Simulation summary

compound & space group & case & functional & remark & result \\
\hline
the gas-phase dissociative ionization e⁻ + AlMe(O2CH) → AlMe + O2CH⁺ (rearranged) + 2 e⁻ & - & - & r²SCAN-D4//ωB97X-D3(BJ) & not checked against measurements & thermochemical threshold energy at 0 K 12.05 eV \\
β-Si3N4(0001) with 6.0 OH and 6.0 NH per nm² & - & surface Si atom (bonded to O and 3 N; 1.3 Å below the surface's top heavy atom; one of 9 alike) & r²SCAN+rVV10 & the surface is metastable, as it has a lower form & bond length Si-O 1.63 Å; shortest bond length Si-N 1.72 Å; longest bond length Si-N 1.74 Å \\
[Ru(C3H4N2)(H2O)5]3+ in water & - & octahedral, doublet, ligand bound by 1 ring N, protonated at ring N; ligand, in any protonation state: pyrazole & B3LYP-D4/C-PCM with no outer waters & - & O-H bond length of the most positive H 0.975 Å; zero-point energy 534.7 kJ/mol; coordination number of Ru 6 \\
bare Ru(0001) slab & - & reaction Ru(EtCp)(dmpd) → C14H19Ru* + H* (by C-H scission; Ru(EtCp)(dmpd) = (2,4-dimethylpentadienyl)(ethylcyclopentadienyl)ruthenium) at a full inhibitor layer of bis(dimethylamino)dimethylsilane (bound by SiMe2(NMe2)2 → SiC6H17N2* + ½ H2; 1.9 per nm²), A = 1.57 nm² per cell & optB88-vdW//r²SCAN+rVV10 & not checked against measurements; the inhibitors move aside, over an unknown barrier & reaction energy (from the separated reactants to the adsorbed products) -0.42 eV \\
SiO2 (amorphous, free surface OH: 1.4 nm⁻²) & - & etch step (*O)3Si(OH) + HCl(g) → (*O)3SiCl + H2O(g) (HCl replacing OH), initial d(Si-O) = 1.62, 1.63, 1.65, 1.66 Å at the reacting Si, 1.62 Å bond broken, cell area 1.45 nm² & transition-state theory on HSE06-D3(BJ)//r²SCAN+rVV10 with a ωB97M-V cluster correction & r2SCAN+rVV10 missed its lab check on barriers; one patch of a glass that a learned potential made; one site of one small amorphous model; the surface is metastable, as it has a lower form & log10 of the rate of crossing the barrier in s⁻¹ (from the gas at 1 Torr, per free site, 25 °C) -12.1; log10 of the rate of crossing the barrier in s⁻¹ (from the gas at 1 Torr, per free site, 250 °C) -5.9; log10 of the rate of crossing the barrier in s⁻¹ (from the gas at 1 Torr, per free site, 600 °C) -2.5; log10 of the rate constant of crossing the barrier in s⁻¹ (from the adsorbed state, 25 °C) -8.3; log10 of the rate constant of crossing the barrier in s⁻¹ (from the adsorbed state, 250 °C) 0.3; log10 of the rate constant of crossing the barrier in s⁻¹ (from the adsorbed state, 600 °C) 4.7 \\
gas-phase dissociative electron attachment e⁻ + InH(OtBu) → InH + OtBu⁻ & - & - & PBE0-D3(BJ)//ωB97X-D3(BJ) & not checked against measurements & thermochemical threshold energy at 0 K 0.21 eV \\
RuAl & Pm-3m & free-standing 1.04 nm thick (100) film, 7 atomic layers, both faces Al-terminated, with 5.6 H atoms/nm² adsorbed in an ordered layer on the top face, 300 K, current along [011] & DFT-r2SCAN & not checked against measurements & ballistic conductance per width 10.7 G₀/nm; ballistic conductance per cross-sectional area 0.794 ×10¹⁵ S/m²; ratio to the bulk's ballistic conductance per area 0.583; ratio to the bulk's conductivity (at the same constant relaxation time) 0.512; ratio to the clean film's ballistic conductance (along the same crystal direction) 1.07 \\
cubic strontium titanate & Pm-3m & Zn_i, each chemical potential set to the energy per atom of the pure element & rev-vdW-DF2 with HSE06 band edges & a lower state may be missing; not checked against measurements & formation energy with Fermi level in mid gap 2.16 eV; most stable charge with Fermi level in mid gap 2 e \\